First-principles data

rhombohedral magnesium selenide (space group R3m, rhombohedral), +3% uniaxial strain along [1-100]
functional: hybrid DFT (HSE06)
calculated band gap: 3.51 eV
expt.: unstrained MgSe (zinc blende, F-43m): band gap 4.05 eV (300 K)

monoclinic AgIn<sub>2</sub>NiBiSb (space group C2, monoclinic), at 8 GPa
functional: DFT (r2SCAN)
calculated band gap: 0.00 eV

CdAl5 (space group P-1)
functional: hybrid DFT (HSE06)
calculated band gap: 0.00 eV

Ba4Cu3Au (space group P-6m2)
functional: hybrid DFT (HSE06)
calculated band gap: 0.00 eV

orthorhombic Cr<sub>4</sub>Ni (space group Fmmm, orthorhombic)
functional: hybrid DFT (HSE06)
calculated band gap: 0.00 eV

rhombohedral In<sub>5</sub>Ga<sub>2</sub>Sb<sub>3</sub>As<sub>4</sub> (space group R3m, rhombohedral)
functional: r2SCAN0
calculated band gap: 0.30 eV

trigonal ZrTiN<sub>2</sub> (space group P-3m1, trigonal)
functional: r2SCAN-L
calculated band gap: 0.00 eV

tetragonal Nb<sub>3</sub>Mo (space group P4/mmm, tetragonal)
functional: HSEsol
calculated band gap: 0.00 eV